{"formula": "Ru3Pt2Ag", "sg": "Cm", "case": "+1% biaxial strain in the (001) plane, other dimensions held", "xc": "r2SCAN", "nearest-neighbor distance averaged over all atoms [Å]": 2.653, "shortest center-to-vertex distance in the Pt coordination polyhedron [Å]": 2.623, "longest Pt–X distance (X = first-shell neighbor) [Å]": 2.870}
{"formula": "Pd5Ag2Cu2Sn3", "sg": "Imm2", "case": "+2.4% uniaxial strain along [001]", "xc": "WC", "density of states within about 0.4 eV of the Fermi energy [states/eV per atom]": 0.374}
{"formula": "elpasolite Cs2AgBiBr6", "case": "+3% biaxial strain in the (111) plane", "xc": "TPSS", "volume per atom [Å³/atom]": 38.7}
{"formula": "MoRu5CoAl5", "sg": "I-4m2", "xc": "HSE06", "density of states within about 0.4 eV of the Fermi energy [states/eV per atom]": 0.271}
{"formula": "Cd3Al2S5Se", "sg": "R3", "xc": "PBEsol", "average electron effective mass [m_e]": 0.22}
{"formula": "TaZrAl4", "sg": "F-43m", "case": "on the lattice of HfZrAl4", "xc": "HSE06", "calculated band gap [eV]": 0.00}
{"formula": "BaPbTa2Se6", "sg": "P4/mmm", "xc": "HSE06", "calculated band gap [eV]": 0.00}
{"formula": "C26H8Br2F14N2O4", "sg": "P-1", "xc": "r2SCAN+D3(BJ)", "remark": "doubtful: two programs disagree under rVV10", "average electron effective mass [m_e]": 3.77}